Calculated properties

Within DFT (r2SCAN), Rb2TlI3 (space group Immm) (-1.5% biaxial strain in the (001) plane) is found to have an energy difference ΔE with respect to the unstrained lattice of 1.485 meV/atom and a mean in-plane stress σ$_∥$ (positive = tensile) of -0.339 GPa.